First-principles data

Task: estimate the GGA-PBEsol result for the band of the N-N stretch of NH bonded to Hf and N (mixed with the symmetric N-C stretch of CH3 bonded to N; rock of CH3 bonded to N; one mode per cell) at the reacting site after the step O-HfCl3* + Me2NNH2 → O-HfCl2(NHNMe2)* + HCl (earlier: HfCl4 binds at O-H and loses Cl as HCl) on SiO₂(101) (α-cristobalite, 4.9 single silanols/nm²) (in-plane cell area of 1.6 nm²) (remark: not checked against measurements; the product may have lower forms).
Answer: IR intensity per cell with the field normal to the surface 180 km/mol